formula & system & theory & TS Ni···C distance (bond cleavage) [angstrom] & modulus of the imaginary harmonic frequency of the transition structure on a rigid slab [cm⁻¹] & net adsorbate charge at the transition state from Bader analysis [e] & ZPVE correction to the forward barrier height [eV] \\
\hline
reaction Ni(CO)4* → Ni(CO)3* + CO* on Al/Ni-terminated NiAl(110) precovered with 3.2 CH3 per nm² & supercell area of 0.94 nm² & rev-vdW-DF2 & 2.41 & 22 & -1.04 & -0.01 \\